Calculations on substitutional Si on Al sites at the Σ3 (112)[11̄0] STGB in CsCl-structured RuAl (with 4.59 solute atoms per square nanometre) with DFT (r2SCAN) (remark: the solute's site lies off the boundary plane) yield a d_min(Si-Ru) of 2.47 Å, a d_min(Si-Al) of 2.94 Å, a net atomic charge of the Si solute from Bader analysis of 0.55 e and a change in grain boundary normal expansion with respect to the clean boundary of -0.07 Å.